crystal, space group, method, smallest principal plasma frequency ħω_p [eV], "ωp,mid/ωp,max (principal values)", planar-surface αs [%], visible light transmittance of a film 10 nm thick [%], plasmonic quality factor −ε1/ε2 at 633 nm, optical reflectivity at a wavelength of 633 nm [%]
BiReO4 (bismuth rhenium oxide), Cmcm, r²SCAN, 0.63, 0.80, 52, 69, 0.47, 51